DFT results

Gd3B2N4 in Immm, orthorhombic; r2SCAN (remark: the magnetic order is undecided); net moment 0.00 μB per atom